Calculated properties

When the reaction of HCl with SiH$_{2}$(GeH$_{3}$)–GeH$_{3}$ (model compound for SiGe) that cleaves the Si–Ge linkage in aqueous solution (3 extra explicit H2O, [preassociated etchant] = 1 M, direct route, no adduct) is calculated with PBE0-D3(BJ)/SMD//B3LYP-D4 (remark: this method missed its lab check; no saddle was found, so a constrained structure stands in for it), the G$_{rel}$ of the first TS (Si-Cl forming, Si-Ge breaking) at 25 °C, referenced to the free reactants is 118.2 kJ mol⁻¹.
When the aqueous cleavage of the Ga-N bond of Ga(OH)2(H2O)-NHGa(OH)2(H2O) (a cluster model of GaN) by H3PO4 (3 further explicit waters, etchant at 1 mol/L, a path on which the metal first binds the new group) is calculated with ωB97M-V/C-PCM//B3LYP-D4 (remark: this method missed its lab check; no saddle was found, so a constrained structure stands in for it; includes the metal's uptake of water; the metal may hold too few waters; forms with a further bridge, which can be much lower, were left out), the free energy of the Ga–O bond-forming transition state TS1 relative to the isolated reactants at 25 °C is 6.0 kJ mol⁻¹.
When the aqueous cleavage of the Si-O bond of Si(CH3)-O at a corner of the cage Si4O6, whose other corners bear H (a cluster model of a low-k organosilicate) by H3PO4 (3 additional explicit H₂O, etchant at 1 mol L⁻¹, associative reaction path) is calculated with LC-ωPBE-D3(BJ)/SMD//B3LYP-D4 (remark: this method missed its lab check; in ωB97M-V/SMD it lies below a neighboring minimum, so is no barrier from that side), the Gibbs free energy of the first transition state (Si-O bond formation and H transfer) relative to the separated reactants at 25 °C is 57.2 kJ mol⁻¹.
We ran ωB97M-V/C-PCM//B3LYP-D4 on the aqueous cleavage of the Si-O bond of Si(OH)3-OAs(OH)2 (a cluster model of arsenic-doped oxide) by water (helped by H3PO4) (3 additional explicit H₂O, etchant at 1 mol L⁻¹, associative reaction path) (remark: this method missed its lab check; in ωB97M-V/SMD it lies below a neighboring minimum, so is no barrier from that side) and found that its free energy of the Si–O bond-forming transition state TS1 relative to the isolated reactants at 25 °C is 51.8 kJ mol⁻¹.
We ran ωB97M-V/C-PCM//B3LYP-D4 on the aqueous cleavage of the Si-O bond of SiH-O at a corner of the cage Si4O6, whose other corners bear H (a cluster model of hydrogen silsesquioxane) by H3PO4 (3 additional explicit H₂O, etchant at 1 mol L⁻¹, associative reaction path) (remark: this method missed its lab check; in ωB97M-V/SMD it lies below a neighboring minimum, so is no barrier from that side) and found that its free energy of the Si–O bond-forming transition state TS1 relative to the isolated reactants at 25 °C is 32.6 kJ mol⁻¹.
When the oxidation reaction between H$_{2}$O$_{2}$(aq) and the silicon-germanium bond of Si(OSiH$_{3}$)$_{3}$-GeH$_{3}$ (cluster representation of SiGe with its native oxide on top) (stepwise oxidation mechanism, 3 additional explicit waters, etchant concentration 1 mol/L) is calculated with LC-ωPBE-D3(BJ)/SMD//B3LYP-D4 (remark: this method missed its lab check; in ωB97M-V/SMD it lies below a neighboring minimum, so is no barrier from that side), the ΔG‡(TS1) relative to separated reactants (Si–O formation + 4 H transfers, 25 °C) is 104.2 kJ mol⁻¹.
When the aqueous cleavage of the Si-Si bond of SiHF-Si on an edge of a ten-atom cage cut from silicon and capped with H, as on a (100) face (a cluster model of silicon) by F⁻ (3 further explicit waters, etchant at 1 mol/L, associative path) is calculated with ωB97M-V/C-PCM//B3LYP-D4 (remark: this method missed its lab check; no saddle was found, so a constrained structure stands in for it; in ωB97M-V/SMD it lies below a neighboring minimum, so is no barrier from that side), the free energy of the Si–F bond-forming transition state TS1 relative to the isolated reactants at 25 °C is 41.0 kJ mol⁻¹.
We ran DLPNO-CCSD(T)/CBS//B3LYP-D4 plus ωB97M-V/SMD solvation on the aqueous cleavage of the Si-H bond of Si(OSiH3)3-H (a cluster model of silicon's native oxide) by F⁻ (3 further explicit waters, etchant at 1 mol/L, associative path) (remark: this method missed its lab check; in ωB97M-V/SMD it lies below a neighboring minimum, so is no barrier from that side) and found that its free energy of the Si–F bond-forming transition state TS1 relative to the isolated reactants at 25 °C is 45.2 kJ mol⁻¹.
We ran PBE0-D3(BJ)/SMD//B3LYP-D4 on the W–O bond-breaking step in the wet etching of WO$_{3}$ (modeled by the WO$_{2}$(OH)-OWO$_{2}$OH cluster) by aqueous HO$_{2}$⁻ with retention of the etchant's O–O bond (1 M etchant, 3 more waters treated explicitly, bond from the metal to the incoming group forms first) (remark: this method missed its lab check; the vibrations don't confirm a saddle; includes the metal's uptake of water; the metal may hold too few waters; forms with a further bridge, which can be much lower, were left out) and found that its free energy of the W–O bond-forming transition state TS1 relative to the isolated reactants at 25 °C is -83.9 kJ mol⁻¹.
We ran r2SCAN-D4/SMD//B3LYP-D4 on the aqueous cleavage of the Si-Cl bond of Si(OSiH3)3-Cl (a cluster model of SiO2 with leftover Cl) by F⁻ (3 additional explicit H₂O, etchant at 1 mol L⁻¹, associative reaction path) (remark: this method missed its lab check; in ωB97M-V/SMD it lies below a neighboring minimum, so is no barrier from that side) and found that its free energy of the Si–F bond-forming transition state TS1 relative to the isolated reactants at 25 °C is 35.7 kJ mol⁻¹.
When Si-Si bond oxidation by H$_{2}$O$_{2}$ in water (silicon cluster model SiH$_{2}$(OH)-SiH(SiH$_{3}$)$_{2}$) (stepwise oxidation mechanism, 3 additional explicit waters, etchant concentration 1 mol/L) is calculated with ωB97M-V/SMD//B3LYP-D4 (remark: this method missed its lab check; in ωB97M-V/SMD it lies below a neighboring minimum, so is no barrier from that side), the Gibbs free energy of the first transition state (Si-O bond formation and H transfer) relative to the separated reactants at 25 °C is 69.2 kJ mol⁻¹.
We ran ωB97M-V/SMD//B3LYP-D4 on the wet chemical oxidation of the Ge-Si bond in SiGe (cluster model GeH$_{3}$-SiH$_{3}$) by aqueous H$_{2}$O$_{2}$ (stepwise oxidation mechanism, 3 additional explicit waters, etchant concentration 1 mol/L) (remark: this method missed its lab check; in ωB97M-V/SMD it lies below a neighboring minimum, so is no barrier from that side) and found that its ΔG‡(TS1) relative to separated reactants (Si–O formation + 2 H transfers, 25 °C) is 101.6 kJ mol⁻¹.
We ran PBE0-D3(BJ)/SMD//B3LYP-D4 on the splitting of Hf(OH)$_{2}$F-OHf(OH)$_{3}$ (HfO$_{2}$ model cluster) at the Hf–O bond by H$_{2}$O$_{2}$ (its O–O bond remaining unbroken) under aqueous conditions (1 M etchant, 3 more waters treated explicitly, bond from the metal to the incoming group forms first) (remark: this method missed its lab check; no saddle was found, so a constrained structure stands in for it; includes the metal's uptake of water; the metal may hold too few waters; forms with a further bridge, which can be much lower, were left out) and found that its free energy of the Hf–O bond-forming transition state TS1 relative to the isolated reactants at 25 °C is -37.3 kJ mol⁻¹.
When OH⁻ attack on a GeF$_{3}$-SiH$_{3}$ cluster representing SiGe with Ge–Si bond rupture in aqueous medium (3 additional explicit H₂O, etchant at 1 mol L⁻¹, associative reaction path) is calculated with ωB97M-V/SMD//B3LYP-D4 (remark: this method missed its lab check; no saddle was found, so a constrained structure stands in for it; in ωB97M-V/SMD it lies below a neighboring minimum, so is no barrier from that side), the Gibbs free energy of the first transition state (Ge-O bond formation and H transfer) relative to the separated reactants at 25 °C is 30.0 kJ mol⁻¹.
We ran LC-ωPBE-D3(BJ)/SMD//B3LYP-D4 on Si–Ge bond cleavage in SiH(GeH$_{3}$)F-GeH$_{3}$ (a cluster model of SiGe) by F⁻ in aqueous solution (3 additional explicit H₂O, etchant at 1 mol L⁻¹, associative reaction path) (remark: this method missed its lab check; no saddle was found, so a constrained structure stands in for it; in ωB97M-V/SMD it lies below a neighboring minimum, so is no barrier from that side) and found that its free energy of the Si–F bond-forming transition state TS1 relative to the isolated reactants at 25 °C is 31.9 kJ mol⁻¹.
When the aqueous cleavage of the Si-O bond of Si(OH)2-O in the ring Si(OH)2O(Si(OH)2O)3 (a cluster model of SiO2) by acid hydrolysis with H3O⁺ (3 additional explicit H₂O, etchant at 1 mol L⁻¹, associative reaction path) is calculated with ωB97M-V/SMD//B3LYP-D4 (remark: this method missed its lab check; in ωB97M-V/SMD it lies below a neighboring minimum, so is no barrier from that side; probably too high, as the hydronium must stay beside the bond), the free energy of the Si–O bond-forming transition state TS1 relative to the isolated reactants at 25 °C is 65.8 kJ mol⁻¹ and the relative free energy of the second transition structure (H transfer) at 25 °C, with the sum of the isolated reactants set to zero is 77.9 kJ mol⁻¹.
We ran ωB97M-V/C-PCM//B3LYP-D4 on the aqueous cleavage of the Ge-Si bond of Ge(GeH3)2(OH)-SiH3 (a cluster model of SiGe) by F⁻ (3 further explicit waters, etchant at 1 mol/L, direct path with no adduct) (remark: this method missed its lab check; no saddle was found, so a constrained structure stands in for it) and found that its G$_{rel}$ of the first TS (Ge-F forming, Ge-Si breaking) at 25 °C, referenced to the free reactants is 133.3 kJ mol⁻¹.
When the reaction of water with Ge(GeH$_{3}$)$_{2}$F-H (a cluster model for germanium) that breaks the Ge-H bond in aqueous solution (extra explicit H2O: 3, medium: pure water, mechanism: associative) is calculated with r2SCAN-D4/SMD//B3LYP-D4 (remark: this method missed its lab check; no saddle was found, so a constrained structure stands in for it), the free energy of the Ge–O bond-forming transition state TS1 relative to the isolated reactants at 25 °C is 25.1 kJ mol⁻¹.
When the oxidation of the SiGe model compound Ge(SiH$_{3}$)$_{2}$(OH)–H at the Ge–H bond with HO$_{2}$⁻ in aqueous solution (stepwise oxidation mechanism, 3 additional explicit waters, etchant concentration 1 mol/L) is calculated with r2SCAN-D4/SMD//B3LYP-D4 (remark: this method missed its lab check; no saddle was found, so a constrained structure stands in for it), the free energy of the Ge–O bond-forming transition state TS1 relative to the isolated reactants at 25 °C is 26.9 kJ mol⁻¹.
When Ge–Si hydrolysis (cluster: Ge(OH)$_{3}$-SiH$_{3}$, model for: SiGe, reagent and solvent: water) (extra explicit H2O: 3, medium: pure water, mechanism: associative) is calculated with ωB97M-V/C-PCM//B3LYP-D4 (remark: this method missed its lab check; in ωB97M-V/SMD it lies below a neighboring minimum, so is no barrier from that side), the ΔG‡(TS1) relative to separated reactants (Ge–O formation + 2 H transfers, 25 °C) is 82.3 kJ mol⁻¹ and the ΔG‡ of TS3 (step with 2 H transfers) with respect to the separated reactants at 25 °C is 177.0 kJ mol⁻¹.
When Si–Ge bond cleavage in Si(GeH$_{3}$)F$_{2}$-GeH$_{3}$ (a cluster model of SiGe) by F⁻ in aqueous solution (3 additional explicit H₂O, etchant at 1 mol L⁻¹, associative reaction path) is calculated with r2SCAN-D4/SMD//B3LYP-D4 (remark: this method missed its lab check; no saddle was found, so a constrained structure stands in for it), the free energy of the Si–F bond-forming transition state TS1 relative to the isolated reactants at 25 °C is 30.8 kJ mol⁻¹.
When Si-Si bond oxidation by H$_{2}$O$_{2}$ in water (silicon cluster model Si(SiH$_{3}$)$_{2}$(OH)-SiH$_{3}$) (stepwise oxidation mechanism, 3 additional explicit waters, etchant concentration 1 mol/L) is calculated with DLPNO-CCSD(T)/CBS//B3LYP-D4 plus ωB97M-V/SMD solvation (remark: this method missed its lab check; in ωB97M-V/SMD it lies below a neighboring minimum, so is no barrier from that side), the Gibbs free energy of the first transition state (Si-O bond formation and H transfer) relative to the separated reactants at 25 °C is 90.2 kJ mol⁻¹.
We ran r2SCAN-D4/SMD//B3LYP-D4 on the aqueous cleavage of the Si-N bond of Si(NHSiH3)2F-NHSiH3 (a cluster model of silicon nitride) by H2O2 (keeping its O-O bond) (3 additional explicit H₂O, etchant at 1 mol L⁻¹, associative reaction path) (remark: this method missed its lab check; in ωB97M-V/SMD it lies below a neighboring minimum, so is no barrier from that side) and found that its Gibbs free energy of the first transition state (Si-O bond formation and H transfer) relative to the separated reactants at 25 °C is 42.4 kJ mol⁻¹ and its relative free energy of the second transition structure (H transfer) at 25 °C, with the sum of the isolated reactants set to zero is 44.0 kJ mol⁻¹.
When silicon–carbon bond cleavage by HF under aqueous conditions for SiC or SiCO modeled as the cluster Si(CH$_{2}$SiH$_{3}$)$_{2}$F-CH$_{2}$SiH$_{3}$ (3 additional explicit H₂O, etchant at 1 mol L⁻¹, associative reaction path) is calculated with ωB97M-V/SMD//B3LYP-D4 (remark: this method missed its lab check; in ωB97M-V/SMD it lies below a neighboring minimum, so is no barrier from that side), the ΔG‡(TS1) relative to separated reactants (Si–F formation + 2 H transfers, 25 °C) is 58.7 kJ mol⁻¹.